Computed values

1. bare 2×2 adatom–rest-atom reconstructed (111) face of Si, C atom (bonded to H and 2 C) of intact adsorbed acetylacetone (enol), adsorbate coverage of 0.65 per nm²: PBEsol ΔSCF on r²SCAN+rVV10 geometries (remark: not checked against measurements; the real surface's full reconstruction is left out; at best metastable, as a reacted form is lower) C 1s core-electron binding energy shift (ΔCEBE) from the C whose bonded neighbours are H and 2 C in gas-phase H(acac) -1.24 eV
2. reaction Mo(C$_6$H$_6$)$_2$* → Mo(C$_6$H$_6$)* + C$_6$H$_6$* on Si-terminated tetragonal MoSi$_2$(112) precovered with 4.8 CH$_3$ per nm², slab area 1.65 × 10⁻¹⁴ cm² per cell: r²SCAN+rVV10//rev-vdW-DF2 (remark: the same calculation in rev-vdW-DF2 missed its lab check on clean surfaces' barriers; the barrier may be too high, as the path starts above the reactants' lowest state; the layer rearranges into a higher form than its reference, and a lower one may exist; the path may rise further; only an estimate, as no saddle converged) intrinsic activation energy of the surface step, from the adsorbed reactant 0.93 eV, energy of the activated complex relative to the reactant in the gas phase 0.27 eV
3. CCCC(C)O* → CCCCC* + O*, Al/Cu-terminated η2-CuAl(001), axes b < c < a: optB88-vdW//rev-vdW-DF2 (remark: the same calculation in rev-vdW-DF2 missed its lab check; the surface itself rearranges) intrinsic activation energy of the surface step, from the adsorbed reactant 1.16 eV
4. TaN (space group Fm-3m), free-standing 3.08 nm thick (100) film, 14 atomic layers: RPBE on rescaled r²SCAN geometries (remark: this method missed its lab check on elements' work functions; partly reconstructed from the ideal cut) electron work function 2.97 eV
5. bare Nb(110), ordered monolayer of the phosphonic acid C12H27O3P (R-PO(OH)2 → RPO3H* + ½ H2, R = dodecyl), 3.72 molecules per nm², 2 per cell: BEEF-vdW on rev-vdW-DF2 geometries (remark: this kind of calculation missed its lab check; such changes were mostly too negative) work function change upon coating -1.91 eV
6. single Mo adatom on the Ta(110) surface whose outermost layer is one-quarter Ge: PBEsol (remark: not checked against measurements; the adatom is metastable, as it's lower once it enters or rearranges the surface; it may sink or react before it hops; probably depends on the cell's size; the clean slab's structure differs between functionals; the added element's arrangement is assumed) surface migration energy by the hopping mechanism, easiest direction 1.560 eV
7. Ru(CH2CHCHCH2)(PhEt) adsorbed on Ru(0001) precovered with 0.6 PhEt per nm², 1.59 nm² cell, PhEt: ethylbenzene: r²SCAN+rVV10//rev-vdW-DF2 (remark: the same calculation in rev-vdW-DF2 missed its lab check on clean surfaces; a bond is so stretched that an adsorbate may be little more than its pieces) shift in adsorption energy vs. the clean surface (positive if weaker) 0.49 eV
8. clean β-Si$_3$N$_4$(0001) surface, C atom (in C2H5; bonded to 2 H and C, and to Si of the surface; one of 3 alike) of reacted AlEt3 (split into Al (on N) and 3 × C2H5 (on Si)), adsorbate coverage of 0.67 per nm²: r²SCAN ΔSCF on r²SCAN+rVV10 geometries (remark: its lab check passed, but had no case like this; the surface is metastable, as it has a lower form; other products may be lower) C 1s core-level binding energy (CLBE, from the surface's pre-adsorption vacuum level, aligned to one measured peak) 289.68 eV
9. beta-Ga2O3 (space group C2/m), Ti on Ga's site next to interstitial H, charge +1, spin 1/2, on the Ga site with 6 O at a mean 2.00 Å, about C1 symmetry, nucleus: Ga with 6 O at 1.92 to 2.13 Å, 3.19 Å from the atom with the most spin: DD-PBE0 on HSE06 geometries ⁶⁹Ga quadrupolar coupling constant C$_Q$ 19.6 MHz, Voronoi atomic spin population ρ 0.003 electrons
10. AsGa, S replacing As complexed with a Ga vacancy defect, charge state 0, C_3v symmetry: RPBE at r²SCAN's lattice (remark: the ground state's spin is unsure; another spin is lower in r2SCAN) S–Ga separation averaged over 3 neighbours of the defect's sulfur atom (64-site supercell, single-k-point sampling) 2.384 Å
11. aqueous cleavage of the Si-O bond of Si(OH)$_2$-O in the ring Si(OH)$_2$O(SiH$_2$O)$_3$ (a cluster model of SiO$_2$) by H$_2$F$_3$⁻, 3 added explicit waters, c(etchant) = 1 mol/L, along the associative path: PBE0-D3(BJ)/SMD//B3LYP-D4 (remark: this method missed its lab check) Δ‡G at 25 °C (greatest increase from the reactants or any preceding local minimum) 47.2 kJ/mol, log₁₀(k$_{TST}$/s⁻¹) per bond (25 °C, [etchant] = 1 M) 4.5
12. parallel bilayer of MgCl$_2$ on HfS$_2$ midway between AbC AbC and AbC BcA stacking, stacking written from the bottom layer up, anion sites capitalized, lattice mismatch fully accommodated by strain: r²SCAN+rVV10 (remark: not checked against measurements) relative stacking energy (AbC AbC taken as zero) 13.88 meV per unit cell, van der Waals gap (distance between facing atomic planes) 3.218 Å, potential step (top vacuum minus bottom vacuum) 77.0 mV